Tersoff (force field) predicts that orthorhombic SiGe (space group Pnma) (uniaxially strained by +3% along [010]) has a cell volume per atom of 22 Å3/atom.

PBE+U gives orthorhombic Y3FeO6 (space group Cmc21) a cell volume per atom of 14 Å3/atom.

DFT (PBEsol) gives LaPt3Ga2 (space group P6/mmm) a cell volume per atom of 18 Å3/atom.

PW91 predicts that tetragonal SnSiO4 (space group I41/a) has a cell volume per atom of 10 Å3/atom.